Simulation summary

| Crystal | Space group | System | Theory | Remark | Result |
|---|---|---|---|---|---|
| CrH₅Rb₂ | P4/mmm | - | r²SCAN | not the ground state | maximum spin magnetic moment on a single atom 2.354 Bohr magnetons |
| Cl₆K₃Ti | R3̄ | - | HISS | - | maximum spin magnetic moment on a single atom 0.892 Bohr magnetons |
| AgCrSrTe₃(010) | P2₁/m | 8.4 Å thick film | HSEsol | - | maximum spin magnetic moment on a single atom 3.504 Bohr magnetons |
| Cu₃Mo₂O₉ | P1̄ | Se(Cu) center (site 1 of 3), site fraction 1/6 | r²SCAN | - | maximum spin magnetic moment on a single atom 0.611 Bohr magnetons |
| GdSe₂Tl | R3̄m | - | LDA+U+SOC | - | maximum spin magnetic moment on a single atom 6.840 Bohr magnetons; maximum magnitude of the site-projected orbital moment 0.013 Bohr magnetons |
| KS₂Tb | R3̄m | - | r²SCAN | - | maximum spin magnetic moment on a single atom 5.811 Bohr magnetons |
| YPt2Ni3 | P6/mmm | Dy substituting for Y, 1 in 6 | HSE | - | maximum spin magnetic moment on a single atom 4.747 Bohr magnetons |
| zircon-type LuVO4 | I41/amd | W substituting for Lu, 1 in 6 | r²SCAN | doubtful | maximum spin magnetic moment on a single atom 0.902 Bohr magnetons |